Simulation summary

| formula | space group | theory | volume [Å³ per atom] |
|---|---|---|---|
| GaReO4 | C2/m | HSE | 10 |
| BaCa2Cl6 | P-31m | r²SCAN | 32 |
| LiTi2SiO2 | P63/mmc | r²SCAN | 11 |
| KBaSrLaTi4O12 | Amm2 | HSE | 12 |